Calculated properties

DFT-HSE06 run on Si dangling bond (backed by three N) with added H near the interface of SiO2 on Si3N4, 6.8 angstroms inside the Si3N4 (amorphous) from interface 1 (remark: one site in one model; shallow levels aren't counted; a lower structure may be missing) finished: most stable charge state over the full E_F range of the a-Si3N4 bandgap = 0.00 e